DFT results

## reaction Ti(N(CH3)2)2(NH)Cl* → Ti(N(CH3)2)2(NH)* + Cl* on N/Ti-terminated TiN(100)
harmonic transition-state theory on r²SCAN+rVV10//rev-vdW-DF2 results
remark: the same calculation in rev-vdW-DF2 missed its lab check on barriers
log10 of the forward rate constant in s⁻¹ (200 °C): 1.1
log10 of the forward rate constant in s⁻¹ (300 °C): 3.3
log10 of the forward rate constant in s⁻¹ (400 °C): 4.9
log10 of the backward rate constant in s⁻¹ (300 °C, per site at unit coverages): 9.5

## elementary step *Ru(tmm)(CO)$_2$ → *Ru(CO)$_2$ + *tmm over Ru(10$\bar{1}$5), tmm: trimethylenemethane
r²SCAN+rVV10//rev-vdW-DF2 results
remark: this method puts whole depositions too far uphill
reaction energy (each species adsorbed separately): -0.05 eV